Simulation summary

Compound & System & Functional & Remark & Result \\
\hline
elementary step Co(C2H5)Cl* + * → CoCl* + C2H5* on Co(0001) & - & harmonic transition-state theory on rev-vdW-DF2 & this method missed its lab check on barriers & 200 °C forward rate constant, log10(k/s⁻¹) 7.5; 300 °C forward rate constant, log10(k/s⁻¹) 8.5; 400 °C forward rate constant, log10(k/s⁻¹) 9.1; log10 of the reverse rate coefficient in s⁻¹ per surface site at 300 °C, for unit coverages of the reacting species 9.9 \\
reaction Ru(C6H6)(chd)* → Ru(cyclo[CCHCHCHCHCH])(chd)* + H* on Ru(0001) precovered with 10.1 H per nm² & 1.59 nm² cell, chd: 1,3-cyclohexadiene & harmonic transition-state theory on optB88-vdW//rev-vdW-DF2 & the same calculation in rev-vdW-DF2 missed its lab check on clean surfaces' barriers; the search may have missed a lower arrangement of the layer; may be too fast, as any rise to the separated fragments isn't counted & 200 °C forward rate constant, log10(k/s⁻¹) 6.7; 300 °C forward rate constant, log10(k/s⁻¹) 7.8; 400 °C forward rate constant, log10(k/s⁻¹) 8.6 \\
surface reaction TaF(ads) → Ta(ads) + F(ads) on Al-terminated Al3Ta(110) & - & harmonic transition-state theory on r²SCAN+rVV10//rev-vdW-DF2 & the same calculation in rev-vdW-DF2 missed its lab check on barriers & 200 °C forward rate constant, log10(k/s⁻¹) -0.3; 300 °C forward rate constant, log10(k/s⁻¹) 1.9; 400 °C forward rate constant, log10(k/s⁻¹) 3.5; log10 of the reverse rate coefficient in s⁻¹ per surface site at 300 °C, for unit coverages of the reacting species 10.0 \\
bond-breaking step that turns adsorbed SiH3F into adsorbed SiH3 plus fluorine adatom on Ni/Si-terminated NiSi(111) & - & harmonic transition-state theory on optB88-vdW//rev-vdW-DF2 & the same calculation in rev-vdW-DF2 missed its lab check on barriers & 200 °C forward rate constant, log10(k/s⁻¹) 4.2; 300 °C forward rate constant, log10(k/s⁻¹) 5.5; 400 °C forward rate constant, log10(k/s⁻¹) 6.5; log10 of the reverse rate coefficient in s⁻¹ per surface site at 300 °C, for unit coverages of the reacting species -4.6; log₁₀ of the surface reaction probability per collision from the gas phase at 300 °C -6.6 \\
reaction Al(CH3)2ClI* + ScI2* → Al(CH3)ClI* + Sc(CH3)I2* on the Al/Sc-terminated Al3Sc(111) surface & - & harmonic transition-state theory on rev-vdW-DF2 & this method missed its lab check on barriers; close to its periodic image, so may depend on the cell's size; the barrier may be too low, as DFT didn't follow the whole path; a lower minimum lies just before the saddle; only an estimate, as no saddle converged & log10 k_fwd (s⁻¹ per site, unit coverages) at 200 °C 1.4; log10 k_fwd (s⁻¹ per site, unit coverages) at 300 °C 3.4; log10 k_fwd (s⁻¹ per site, unit coverages) at 400 °C 4.8 \\
reaction Ti(CH3CH(CH2)CH3)Br3* → Ti(CH3C(CH2)CH3)Br3* + H* on Al-terminated γ-TiAl(110) & - & harmonic transition-state theory on optB88-vdW//rev-vdW-DF2 & the same calculation in rev-vdW-DF2 missed its lab check on barriers; further bonds break past the saddle & 200 °C forward rate constant, log10(k/s⁻¹) 5.4; 300 °C forward rate constant, log10(k/s⁻¹) 6.7; 400 °C forward rate constant, log10(k/s⁻¹) 7.7; log10 of the reverse rate coefficient in s⁻¹ per surface site at 300 °C, for unit coverages of the reacting species 7.5 \\
reaction AlH2(N(CH3)2)* → AlH2* + N(CH3)2* on Al-terminated θ-CuAl2(001) & - & harmonic transition-state theory on rev-vdW-DF2 & this method missed its lab check on barriers & 200 °C forward rate constant, log10(k/s⁻¹) 3.9; 300 °C forward rate constant, log10(k/s⁻¹) 5.7; 400 °C forward rate constant, log10(k/s⁻¹) 6.9; log10 of the reverse rate coefficient in s⁻¹ per surface site at 300 °C, for unit coverages of the reacting species 8.6; log₁₀ of the surface reaction probability per collision from the gas phase at 300 °C 0.0 \\
the reaction H2O* → OH* + H* on Al/Co-terminated CoAl(110) & - & harmonic transition-state theory on RPBE//rev-vdW-DF2 & - & 200 °C forward rate constant, log10(k/s⁻¹) 7.7; 300 °C forward rate constant, log10(k/s⁻¹) 8.5; 400 °C forward rate constant, log10(k/s⁻¹) 9.0; log10 of the reverse rate coefficient in s⁻¹ per surface site at 300 °C, for unit coverages of the reacting species 1.9; log₁₀ of the surface reaction probability per collision from the gas phase at 300 °C -5.9 \\
reaction Ir(acac)2* + H* → Ir(acac)* + Hacac* on Si-terminated IrSi(011) (axes b < a < c) & Hacac: acetylacetone (enol), acac: acetylacetonate & harmonic transition-state theory on RPBE//rev-vdW-DF2 & a much lower path may exist; only an estimate, as no saddle converged & log10 k_fwd (s⁻¹ per site, unit coverages) at 200 °C -5.7; log10 k_fwd (s⁻¹ per site, unit coverages) at 300 °C -2.7; log10 k_fwd (s⁻¹ per site, unit coverages) at 400 °C -0.5; log10 of the reverse rate coefficient in s⁻¹ per surface site at 300 °C, for unit coverages of the reacting species 0.3 \\
bond-breaking step that turns adsorbed CH3CHCH2 into adsorbed CH3CHCH plus hydrogen adatom on Al/Rh-terminated RhAl(110) & - & harmonic transition-state theory on optB88-vdW//rev-vdW-DF2 & the same calculation in rev-vdW-DF2 missed its lab check on barriers & 200 °C forward rate constant, log10(k/s⁻¹) 6.5; 300 °C forward rate constant, log10(k/s⁻¹) 7.6; 400 °C forward rate constant, log10(k/s⁻¹) 8.4; log10 of the reverse rate coefficient in s⁻¹ per surface site at 300 °C, for unit coverages of the reacting species 8.8; log₁₀ of the surface reaction probability per collision from the gas phase at 300 °C -1.5 \\
cyclo[CCCH2CH2CCCH2CH]_ad + O_ad → cyclo[CCCH2CHCCCHCH2]_ad + OH_ad on the (211) surface of Ir & - & harmonic transition-state theory on r²SCAN+rVV10//rev-vdW-DF2 & the same calculation in rev-vdW-DF2 missed its lab check on barriers & log10 k_fwd (s⁻¹ per site, unit coverages) at 200 °C -4.1; log10 k_fwd (s⁻¹ per site, unit coverages) at 300 °C -1.1; log10 k_fwd (s⁻¹ per site, unit coverages) at 400 °C 1.1; log10 of the reverse rate coefficient in s⁻¹ per surface site at 300 °C, for unit coverages of the reacting species -1.0 \\
reaction Rh(CH2CHCHCH2)(Cp)* → Rh(CH2CHCHCH2)* + (Cp)* on Rh(211) & - & harmonic transition-state theory on optB88-vdW//rev-vdW-DF2 & the same calculation in rev-vdW-DF2 missed its lab check on barriers; no saddle, and the path may rise further & 200 °C forward rate constant, log10(k/s⁻¹) 11.7; 300 °C forward rate constant, log10(k/s⁻¹) 11.9; 400 °C forward rate constant, log10(k/s⁻¹) 12.1; log10 of the reverse rate coefficient in s⁻¹ per surface site at 300 °C, for unit coverages of the reacting species 1.9; log₁₀ of the surface reaction probability per collision from the gas phase at 300 °C 0.0 \\